Simulation summary

r²SCAN ΔSCF run on non-crystalline InGaZnO4 formed by cooling at 270 kelvin per picosecond, In atom (with a share of the trapped electrons; neighbours O at 2.10, 2.16 and 2.25 Å; nearest metal In at 2.81 Å; 2.71 Å from the defect) at interstitial H (charge -1; as a hydroxyl; nearest metals Zn at 2.4 Å, Zn at 2.5 Å, In at 2.7 Å, In at 2.8 Å and Ga at 3.2 Å) (remark: not checked against measurements; a learned potential made the glass; metals trap two of the electrons, and in HSE06 such forms are almost never as stable as charge +1; without the cell's charged background, about 0.2 eV higher per unit of positive charge) finished: core-level In 3d binding-energy shift (relative to its element's mean in the defect-free film) = -0.55 eV